Computed values

crystal; system; method; remark; s-channel spin population in the atom's projector augmented-wave sphere [electrons]; atomic p spin population (PAW sphere) [electrons]; net spin of d character in the atom's projector augmented-wave sphere [electrons]
amorphous InGaZnO4; "Ga atom (neighbours O at 1.81, 1.81 and 1.86 Å; nearest metal Ga at 3.16 Å; 1.88 Å from the defect) with the most spin in its sphere at an O vacancy (charge +1; the missing O was bonded to 2 In and 1 Ga; nearest metals In at 1.7 Å, Ga at 1.9 Å, In at 2.3 Å, Ga at 3.7 Å and Ga at 3.7 Å)"; DFT (r2SCAN); "a learned potential made the glass; this form is never the stable one in HSE06"; 0.044; 0.065; 0.013